3C polytype of SiC (F-43m) with beryllium substituting for 6.25% of the silicon at a dopant density of 3.0×10²¹ cm⁻³, neutral dopants in a periodic supercell, lattice constants fixed at the undoped r2SCAN values, -43m site symmetry, without SOC; LAK on r²SCAN geometries (remark: not checked against measurements; another form is close in energy, and other methods may prefer it; the band is ill-defined at some k-points; the Fermi level is uncertain); Fermi level below the valence band edge 0.433 eV; Fermi level below the conduction band edge 2.523 eV
oxygen vacancy near the a-ZrO$_2$/a-SiO$_2$ interface, within a-SiO$_2$, 2.7 Å beyond interface 2, first shell of 2 Si; TASK (remark: one site in one model; shallow levels aren't counted); stable charge with the Fermi level at the VBM of amorphous ZrO2 2 e; stable charge with the Fermi level at the CBM of amorphous ZrO2 0.00 e
conversion of In(OH)$_2$(NHInCl$_2$(H$_2$O))(H$_2$O) into In(OH)$_2$(NH$_2$)(H$_2$O) and InCl$_2$(OH)(H$_2$O) by reaction with H$_2$O in water, 1 M undissociated species in pure water, implicit solvent only; LC-ωPBE-D3(BJ)/SMD//B3LYP-D4 (remark: checked against only a few measurements); Gibbs energy of reaction at 25 °C 14.0 kJ/mol
a single V adatom at a close-packed step of V(110); transition-state theory on RPBE with PBEsol's prefactor (remark: the same calculation in r2SCAN+rVV10 missed its lab check on barriers; functionals disagree on its spin); rate per path of hopping along the step's foot (25 °C) 1.1e+09 s⁻¹; rate per path of hopping along the step's foot (100 °C) 5.6e+09 s⁻¹; rate per path of hopping along the step's foot (250 °C) 3.4e+10 s⁻¹; rate per path of hopping along the step's foot (400 °C) 9.4e+10 s⁻¹
V_O–NH complex near the a-Al$_2$O$_3$/monolayer MoS$_2$ interface, 1.5 Å into the a-Al$_2$O$_3$ from interface 1; HISS (remark: one site in one model; the same calculation in HSE06 missed its lab check); transition level above valence band of monolayer MoS2 (+1/0) 0.37 eV
(101) face of α-cristobalite (SiO$_2$) bearing 4.9 single silanols (≡Si–OH) per square nanometre, reaction In-O-H* + ZrCl4 → In-O-ZrCl3* + HCl (next cycle's ligand exchange; following O-H* + InMe3 → O-InMe2* + CH4 and then O-InMe2* + H2O → O-InMe(OH)* + CH4 and then O-InMe(OH)* + H2O → O-In(OH)2* + CH4; the grafted In is bonded to one O and one OH of the surface), in-plane supercell area of 1.63 nm²; rev-vdW-DF2//r²SCAN+rVV10 (remark: not checked against measurements; the starting surface has a lower form); adsorption energy before reaction (negative if bound) -1.79 eV; reaction energy (from the separated reactants to the separated products) -0.42 eV; reaction energy (from the separated reactants to the separated products, at the best site found) -0.54 eV; reaction energy (from the separated reactants to the adsorbed products, before desorption) -0.69 eV; desorption energy of the gaseous product 0.28 eV
V_As near the interface of coherently strained In$_{0.5}$Al$_{0.5}$As on In$_{0.5}$Ga$_{0.5}$As(001), depth in In$_{0.5}$Al$_{0.5}$As = 2.2 Å relative to interface 1, first-shell neighbours 2×Al, 2×In; HSE06 (remark: one site in one model; one charge is only metastable; this method missed its lab check); transition level above valence band of In0.5Al0.5As (+3/+1) -0.10 eV; transition level below conduction band of In0.5Al0.5As (+3/+1) 1.43 eV; transition level above valence band of In0.5Ga0.5As (+2/+1) -0.60 eV; transition level below conduction band of In0.5Ga0.5As (+2/+1) 1.11 eV; transition level above valence band of In0.5Al0.5As (+2/+1) -0.38 eV; transition level below conduction band of In0.5Al0.5As (+2/+1) 1.71 eV
the reaction SiI3* → SiI2* + I* on Ni-terminated δ-Ni2Si(100) (axes b < a < c) precovered with 13.4 Si per nm², 1.05 nm² cell; rev-vdW-DF2 (remark: not checked against measurements; the surface itself rearranges); reaction energy (each species adsorbed separately) -0.52 eV
TiC(100)-supported Sn_3 cluster (bare support), prior to any reaction with the substrate; PBEsol (remark: the same calculation in r2SCAN+rVV10 missed its lab check); energy of the heaped or upright form less the flat-lying form 1.99 eV
HI adsorbed on Si-terminated NiSi2(111) precovered with 6.9 I per nm², 1.15 nm² cell; RPBE//rev-vdW-DF2 (remark: the same calculation in rev-vdW-DF2 missed its lab check on clean surfaces; an adsorbed state may be short-lived); adsorption energy (negative if bound) 0.20 eV
sinoite (disilicon dinitride oxide), silicon-site cobalt, charge -2, spin 3/2, about C1 symmetry, nucleus: Co with 1 O at 1.87 Å and 3 N at 1.95 to 1.96 Å, part of the defect and with the most spin; HSE06 (remark: transition-metal guests' couplings missed their lab check; the orbital term is left out, and may be large); isotropic ⁵⁹Co hyperfine coupling a -129 MHz; axial ⁵⁹Co hyperfine coupling b (A∥ = a + 2b) 23.4 MHz
amorphous In-Zn oxide (In:Zn = 1:2), O atom (bonded to 3 In and 1 Zn; 3.52 Å from the defect) at interstitial H (charge +1; as a hydroxyl; nearest metals Zn at 2.3 Å, In at 2.5 Å, In at 2.6 Å, In at 2.8 Å and In at 2.9 Å); r²SCAN (remark: such values missed their lab check; a learned potential made the glass; the sign means little, as η is near 1); quadrupole coupling C_Q of ¹⁷O 1.88 MHz; field-gradient asymmetry η 0.90